DFT results

We ran LAK on r2SCAN geometries on an O atom (bonded to 1 Ga and 3 Zn; 2.56 Å from the defect) at interstitial H (charge -1; as H on metal; nearest metals Zn at 1.7 Å, Zn at 1.8 Å, Zn at 2.3 Å, Zn at 2.4 Å and Zn at 2.7 Å) in amorphous Ga-Zn oxide (Ga:Zn = 1:1) (remark: such values missed their lab check; a learned potential made the glass; usually not the lowest form at this charge; includes a lasting rearrangement of the glass) and found that its C_Q(¹⁷O) is 3.23 MHz. When a vacant O lattice site in indium gallium zinc oxide (R3m, rhombohedral) (ordered cell, site: O (nearest neighbors 3 Ga, 1 Zn), charge state: +2, defect conc.: 1e20 cm^-3, carrier scattering excluded) is calculated with r2SCAN + T-matrix and Boltzmann transport (remark: this method missed its lab check on dopants that give free carriers; the defect's scattering is probably a little low; the change in the bonds probably reaches beyond the atoms calculated; the real, disordered material conducts heat much less well; a lower structure may have been missed; this charge state may not be the stable one), the mean phonon-defect scattering rate τ⁻¹ at a frequency of 1.5 THz is 2.3 ns⁻¹.